Computed values

Q: What does DFT-r2SCAN give for Hg substituting for Cu in SrYCuSeTe2 (Cmcm) (1 in 6)?
A: The a-axis length is 4.346 angstrom, the b is 14.46 angstrom, the length of lattice vector c is 10.78 angstrom, the avg. dopant–NN distance (4 neighbors) is 2.889 angstrom and the relative change in volume per atom is 1.778 %.

Task: estimate the DFT-r2SCAN result for Ga5As4Sb (I-4).
Answer: a-axis length 9.100 angstrom and length of lattice vector c 5.760 angstrom

Q: What does DFT-r2SCAN give for Ni substituting for Cu in BaCu2O2 (I41/amd) (1 in 12)?
A: The a-axis length is 5.724 angstrom, the length of lattice vector c is 10.04 angstrom, the avg. dopant–NN distance (2 neighbors) is 1.815 angstrom and the relative change in volume per atom is -0.124 %.

Task: estimate the r2SCAN+D3(BJ) result for the Sn_Bi defect (7-fold site) in Bi2OSF2 (Pmc21) (1 in every 8 substituted).
Answer: a-axis length 3.799 angstrom, b 7.694 angstrom, length of lattice vector c 7.042 angstrom, avg. dopant–NN distance (7 neighbors) 2.582 angstrom and relative change in volume per atom -0.138 %

Task: estimate the DFT-r2SCAN result for Zn substituting for Ga (site 1 of 3) in Ba2AgGa4Ge3 (C222) (1 in 12).
Answer: a-axis length 6.594 angstrom, b 6.627 angstrom, length of lattice vector c 10.46 angstrom, avg. dopant–NN distance (4 neighbors) 2.655 angstrom and relative change in volume per atom -0.560 %

Task: estimate the DFT-r2SCAN result for Hf3Ti2W3C4 (P3m1).
Answer: a-axis length 3.123 angstrom and length of lattice vector c 19.83 angstrom

Q: What does DFT-r2SCAN give for AuCu (Pm-3m)?
A: The a-axis length is 3.072 angstrom, the density is 14.92 g/cc, the avg. NN distance rNN is 2.661 angstrom and the shortest interatomic distance is 2.661 angstrom.
In the lab, AuCu (tetra-auricupride, P4/mmm) shows a density of 15.03 g/cm³.

Task: estimate the DFT-r2SCAN result for TaW8Mo3 (C2/m).
Answer: a-axis length 9.520 angstrom, b 4.489 angstrom and length of lattice vector c 9.521 angstrom

Q: What does DFT-r2SCAN give for the Pb_Sn defect in MgSnP2O8 (C2/m) (1 in every 4 substituted)?
A: The a-axis length is 7.944 angstrom, the b is 5.282 angstrom, the length of lattice vector c is 6.587 angstrom, the avg. dopant–NN distance (6 neighbors) is 2.164 angstrom and the relative change in volume per atom is 1.118 %.

Q: What does DFT-PBEsol give for the Cd_In defect in InGa5BAs7 (R3m) (1 in every 4 substituted)?
A: The a-axis length is 3.944 angstrom, the length of lattice vector c is 68.65 angstrom, the avg. dopant–NN distance (4 neighbors) is 2.561 angstrom and the relative change in volume per atom is -0.364 %.

Task: estimate the DFT-r2SCAN result for the In_Ga defect in Ti3MoGa2 (P4/mmm) (1 in every 8 substituted).
Answer: a-axis length 3.230 angstrom, length of lattice vector c 9.215 angstrom, avg. dopant–NN distance (14 neighbors) 2.991 angstrom and relative change in volume per atom 1.831 %

Task: estimate the DFT-r2SCAN result for the Ca_Y defect in YWN3 (P21/m) (1 in every 8 substituted).
Answer: a-axis length 5.725 angstrom, b 3.633 angstrom, length of lattice vector c 7.951 angstrom, avg. dopant–NN distance (6 neighbors) 2.464 angstrom and relative change in volume per atom 0.531 %

Q: What does DFT-r2SCAN give for CdZn3S3Se (P3m1)?
A: The a-axis length is 3.917 angstrom and the length of lattice vector c is 13.06 angstrom.

Task: estimate the DFT-r2SCAN result for MgV4AlC2 (P-6m2).
Answer: a-axis length 2.917 angstrom and length of lattice vector c 13.57 angstrom

Q: What does DFT-r2SCAN give for the O_F defect in perovskite KFeF3 (doped with 8.33% oxygen)?
A: The a-axis length is 4.076 angstrom, the avg. dopant–NN distance (2 neighbors) is 1.870 angstrom and the relative change in volume per atom is -1.069 %.

Task: estimate the DFT-PBEsol result for LaMn2GeSi (I4mm).
Answer: a-axis length 3.980 angstrom, length of lattice vector c 10.70 angstrom, density 6.849 g/cc, avg. NN distance rNN 2.515 angstrom and shortest interatomic distance 2.344 angstrom